Computed values

At the DFT (r2SCAN) level, a free-standing wire, 0.62 nm across and running along [110], of CoSi2 in #225 (9 atoms per repeat, as Co3Si6) (remark: not checked against measurements; magnetic here, unlike the bulk, perhaps spuriously) shows an excess energy over the bulk crystal (0 K) of 1.090 eV/atom and an excess energy per nominal surface area (0 K) of 2.16 J/m².

At the RPBE on rescaled r²SCAN geometries level, a freestanding (101) thin film (t = 0.59 nm) of WSi2 in #139 (6 atomic layers, both faces Si-terminated and cut 0.99 Å above the next W layer) (remark: not checked against measurements) shows an excess energy over the bulk crystal (0 K) of 0.588 eV/atom and an excess energy per nominal surface area (0 K) of 2.05 J/m².

At the PBEsol on rescaled r²SCAN geometries level, a free-standing wire, 1.07 nm across and running along [001], of NiSi in #62 (42 atoms per repeat, as Ni21Si21) (remark: not checked against measurements; partly reconstructed from the ideal cut) shows an excess energy over the bulk crystal (0 K) of 0.602 eV/atom and an excess energy per nominal surface area (0 K) of 2.18 J/m².

According to DFT (r2SCAN), a free-standing wire, 0.46 nm across and running along [111], of Al3Sc in #221 (7 atoms per repeat, as Al5Sc2) (remark: not checked against measurements; partly reconstructed from the ideal cut; magnetic here, unlike the bulk, perhaps spuriously) has an excess energy over the bulk crystal (0 K, surplus atoms referred to Sc metal) of 1.578 eV/atom and an excess energy per nominal surface area (0 K, surplus atoms referred to Sc metal) of 1.72 J/m².

According to DFT (r2SCAN), a free-standing 0.73 nm diameter [110] nanowire of Au in Fm-3m (7 atoms per repeat) (remark: not checked against measurements) has an excess energy over the bulk crystal (0 K) of 0.703 eV/atom and an excess energy per nominal surface area (0 K) of 1.17 J/m².

At the DFT (r2SCAN) level, a freestanding (110) thin film (t = 1.4 nm) of Ta in #229 (6 atomic layers) (remark: not checked against measurements) shows an excess energy over the bulk crystal (0 K) of 0.411 eV/atom and an excess energy per nominal surface area (0 K) of 2.55 J/m².

According to RPBE on rescaled r²SCAN geometries, a free-standing wire, 0.63 nm across and running along [110], of Ir in #225 (6 atoms per repeat) (remark: not checked against measurements; the relaxation wasn't fully converged) has an excess energy over the bulk crystal (0 K) of 1.454 eV/atom and an excess energy per nominal surface area (0 K) of 2.53 J/m².

According to DFT (r2SCAN), a free-standing 0.42 nm diameter [110] nanowire of CoSi in P213 (8 atoms per repeat, as Co4Si4) (remark: not checked against measurements; partly reconstructed from the ideal cut; magnetic here, unlike the bulk, perhaps spuriously) has an excess energy over the bulk crystal (0 K) of 1.612 eV/atom and an excess energy per nominal surface area (0 K) of 2.55 J/m².

At the PBEsol on rescaled r²SCAN geometries level, a freestanding (100) thin film (t = 0.92 nm) of ZrN in #225 (4 atomic layers) (remark: not checked against measurements) shows an excess energy over the bulk crystal (0 K) of 0.268 eV/atom and an excess energy per nominal surface area (0 K) of 1.66 J/m².

According to RPBE on rescaled r²SCAN geometries, a freestanding (100) thin film (t = 1.48 nm) of TiN in #225 (7 atomic layers) (remark: not checked against measurements) has an excess energy over the bulk crystal (0 K) of 0.085 eV/atom and an excess energy per nominal surface area (0 K) of 1.05 J/m².

At the DFT (PBEsol) level, a free-standing 0.71 nm thick (100) film of CoAl in Pm-3m (5 atomic layers, both faces Al-terminated) (remark: not checked against measurements) shows an excess energy over the bulk crystal (0 K, surplus atoms referred to Al metal) of 0.294 eV/atom and an excess energy per nominal surface area (0 K, surplus atoms referred to Al metal) of 1.48 J/m².

According to PBEsol on rescaled r²SCAN geometries, a freestanding (10-10) thin film (t = 1.17 nm) of Ru in #194 (10 atomic layers, both faces Ru-terminated and cut 0.78 Å above the next layer) (remark: not checked against measurements) has an excess energy over the bulk crystal (0 K) of 0.486 eV/atom and an excess energy per nominal surface area (0 K) of 3.41 J/m².

At the DFT (r2SCAN) level, a free-standing 1.54 nm diameter [2-1-10] nanowire of WC in P-6m2 (52 atoms per repeat, as W26C26) (remark: not checked against measurements; magnetic here, unlike the bulk, perhaps spuriously) shows an excess energy over the bulk crystal (0 K) of 0.734 eV/atom and an excess energy per nominal surface area (0 K) of 4.33 J/m².

At the PBEsol on rescaled r²SCAN geometries level, a free-standing wire, 0.57 nm across and running along [111], of RuAl in #221 (10 atoms per repeat, as Al5Ru5) (remark: not checked against measurements) shows an excess energy over the bulk crystal (0 K) of 1.668 eV/atom and an excess energy per nominal surface area (0 K) of 2.89 J/m².

According to RPBE on rescaled r²SCAN geometries, a free-standing 2.11 nm diameter [100] nanowire of Al in Fm-3m (88 atoms per repeat) (remark: not checked against measurements) has an excess energy over the bulk crystal (0 K) of 0.182 eV/atom and an excess energy per nominal surface area (0 K) of 0.93 J/m².

According to RPBE on rescaled r²SCAN geometries, a free-standing wire, 1.7 nm across and running along [100], of W in #229 (45 atoms per repeat) (remark: not checked against measurements) has an excess energy over the bulk crystal (0 K) of 0.819 eV/atom and an excess energy per nominal surface area (0 K) of 3.43 J/m².